First-principles data

When a substitutional nitrogen impurity at the oxygen site neighboring a lithium interstitial in α-quartz silica (P3$_{2}$21) (charge -1, spin 1/2, about C1 symmetry, nucleus: O with 2 Si at 1.62 to 1.71 Å, 1.71 Å from the atom with the most spin) is calculated with HSE06 hybrid DFT (remark: this charge is never the stable one), the ¹⁷O A-tensor eigenvalue of smallest magnitude is -97.2 MHz, the ¹⁷O principal hyperfine coupling constant (middle by magnitude) is -99.6 MHz, the largest-magnitude principal value of the ¹⁷O hyperfine tensor is -169 MHz and the A$_{iso}$^core(¹⁷O) is 17.2 MHz.
We ran r2SCAN meta-GGA on Te on Si's site next to a vacancy of Si in diamond cubic Si (Fd-3m) (in its lowest form at each charge) (remark: the spin is unsure) and found that its (-1/0) charge transition level above the VBM is 0.73 eV, its ∂(ε(0/-1) − E$_{VBM}$)/∂P is -26 meV/GPa and its pressure dependence of the (0/-1) level depth below E$_{C}$, d(E$_{C}$ − E$_{T}$)/dP is 8 meV/GPa.